DFT results

In₂Sc₂Se₃Te (No. 160) / r2SCAN / harmonic mean of the directional hole effective masses: 0.495 m_e / energy relative to the composition-weighted average of ScInTe₂ and ScInSe₂ in their R3m forms: -2.165 meV per atom
LiMoO₄Rb (No. 9), Cd_Li defect, 1 in every 4 substituted / r2SCAN+D3(BJ)-ATM (remark: doubtful: it includes the strain energy of another functional's geometry) / substitution energy E_sub: 4.14 eV
IrAsTe (Pca21), (010) surface, 6.2 Å film / HSE06 / average nearest-neighbor distance ⟨d_NN⟩: 2.474 Å / separation of the film's two opposite outermost atomic planes: 4.547 Å / separation of the closest pair of atoms: 2.406 Å
Co₂Sc₃Si₄(010) surface (No. 12), 7.8 Å thin film / vdW-DF3-opt2 (remark: doubtful: it includes the strain energy of another functional's geometry) / surface energy γ: 2.12 J m⁻²